DFT results

[PBEsol+SOC] VRh2Pd (space group P4/mmm) (remark: doubtful: the average over energy may be far from the value at the Fermi level itself, and can even change the other way): density of states N(E) averaged over approximately E_F ± 0.2 eV = 1.006 states/eV per atom